First-principles data

formula; symmetry; case; method; remark; surface energy [J/m2]
InPt₄ (100) surface; I4/m; slab thickness = 12.5 Å; HSE06 hybrid DFT; doubtful: it includes the strain energy of another functional's geometry; 1.68